DFT results

ordered CuBS<sub>0.5</sub>Se<sub>1.5</sub> (C2, No. 5) was studied in WC, where its m<sub>h</sub>* (harmonic average over directions) equals 0.342 m_e.
MgHg<sub>2</sub>PbTe<sub>4</sub> (I-4, No. 82) was studied in PBEsol, where its bulk elastic modulus equals 36 GPa.
In<sub>2</sub>Cd<sub>2</sub>Zn<sub>3</sub>S<sub>8</sub> (F222, No. 22) was studied in PBEsol, where its volume equals 22.6 A^3/atom.
RbK3Na2As2 (P3m1) was studied in vdW-DF-cx, where its enthalpy of formation equals -0.46 eV/atom.